Computed values

gaseous bis(trimethylsilyl)tellurium (Te(SiMe3)2), Te atom (bonded to 2 Si), isolated molecule by PBEsol ΔSCF on r2SCAN+rVV10 geometries (remark: its lab check passed, but lacked some of these elements) -> core-level Te 3d5/2 binding-energy shift (relative to Te bonded to 2 C in gaseous TeEt2) -0.86 eV
gaseous diisopropyltellurium (Te(iPr)2), Te atom (bonded to 2 C), isolated molecule by PBEsol ΔSCF on r2SCAN+rVV10 geometries (remark: its lab check passed, but lacked some of these elements) -> core-level Te 3d5/2 binding-energy shift (relative to Te bonded to 2 C in gaseous TeEt2) -0.32 eV